Simulation summary

Task: estimate the r²SCAN result for the (0001) surface of Cs4ZnP2 (R-3m).
Answer: ionization potential 1.91 eV

Q: What does HSE give for BaZnVF7 (P21/c, no. 14)?
A: The calculated least direct gap is 3.62 eV and the calculated band gap with spin-orbit coupling is 3.60 eV.

Task: estimate the r²SCAN result for a neutral lanthanum vacancy (V_La) in La2RhZn (P21/m, no. 11) (La-rich conditions).
Answer: formation energy 1.59 eV

Q: What does r²SCAN give for LaSi (Cmcm, no. 63)?
A: The mean energy of a set of vacancies is 1.77 eV.

Task: estimate the r²SCAN+rVV10 result for CaNi2P2 (I4/mmm, no. 139).
Answer: volume 14.0 Å³ per atom

Task: estimate the r²SCAN result for a (221)-oriented Fe13Co3 surface (Pm-3m, no. 221).
Answer: surface energy 2.78 J/m²

Task: estimate the r²SCAN result for Zn4BeS5 (I-4, no. 82).
Answer: volume 18.4 Å³ per atom

Q: What does a fit to the RPA's screening (on r²SCAN's bands) give for Mg2ZnS3 (Cc)?
A: The inverse range of the screening is 1.22 Å⁻¹.

Q: What does r²SCAN give for SrZr7Ta8C16 (P-1)?
A: The bulk modulus is 265 GPa.

Task: estimate the r²SCAN result for V5P3N (P63/mcm, no. 193).
Answer: bulk modulus 198 GPa

Q: What does r²SCAN give for a (102)-oriented ordered FeGe0.5Si0.5 surface (P4/mmm, no. 123) (non-spin-polarized)?
A: The work function is 4.82 eV.

Q: What does HSE06+TS (on r²SCAN+rVV10's structures) give for AsPO4 (Pnma, no. 62) (scheme: MBD-FI, parts: layers)?
A: The exfoliation energy in HSE06+TS is 50.4 meV/Å².

Task: estimate the HSE result for Hf3TiSn4O12 (Pm, no. 6).
Answer: calculated band gap with spin-orbit coupling 3.44 eV

Task: estimate the band alignment in G0W0 (on r²SCAN's bands) result for a (10-10)-oriented Ga4GeC4 surface (P63mc, no. 186).
Answer: ionisation energy by G0W0 4.98 eV and electron affinity by G0W0 3.40 eV

Task: estimate the r²SCAN result for Nb3Cr3N (Fd-3m, no. 227).
Answer: density 7.92 g/cm³, energy above competing phases 107 meV/atom, cohesive energy 5.28 eV/atom and states at Fermi level 0.69 per eV per atom

Task: estimate the r²SCAN result for Y4Pt3Ga (Pmm2, no. 25).
Answer: bulk modulus 99 GPa

Task: estimate the MS2 result for Ir2BeGa (Fm-3m, no. 225).
Answer: net magnetic moment 0.00 μB per atom

Q: What does HSE give for Ba2ZnO3 (C2/c)?
A: The least vertical distance from the electrons' band to the next, near its edge, in HSE06, up to 5 eV is 0.64 eV.

Q: What does HSE give for PbNb2O6 (C2/c, no. 15)?
A: The calculated least direct gap is 4.10 eV, the density is 6.84 g/cm³ and the energy above competing phases is -5 meV/atom.
In the lab, PbNb2O6 (phase not stated) shows a density of 6.6 g/cm³ (298 K).

Task: estimate the r²SCAN result for Tb11Ni4In9 (Cmmm, no. 65).
Answer: volume 23.6 Å³ per atom

Task: estimate the r²SCAN result for Ti3V2N3 (I4/mmm, no. 139).
Answer: shear modulus 162 GPa and Young's modulus 403 GPa

Task: estimate the r²SCAN+rVV10 result for Zn3Al2Te6 (P1, no. 1).
Answer: density 5.18 g/cm³, energy above competing phases 20 meV/atom and cohesive energy 3.01 eV/atom

Task: estimate the the study of doping limits (r²SCAN, against HSE06's band edges) result for La2CdO4 (C2/m, no. 12).
Answer: n-type doping limit below the conduction-band bottom 0.87 eV and p-type doping limit above the valence-band top 1.07 eV

Q: What does r²SCAN give for a (312)-oriented HoAu2Zn9 surface (I41/amd, no. 141)?
A: The surface energy is 1.17 J/m².